Calculated properties

Q: What does hybrid DFT (HSE06) give for interstitial B in diamond cubic Si in Fd-3m (charge 0, spin 1/2, about Cs symmetry, nucleus: Si with 4 Si at 2.34 to 2.35 Å, 3.48 Å from the atom with the most spin, mean of 2 alike) (remark: this charge is never the stable one; the isotropic part lacks core polarization)?
A: The A_iso(²⁹Si) is -27.4 MHz and the A_dip(²⁹Si) (A∥ = A_iso + 2A_dip) is -3.32 MHz.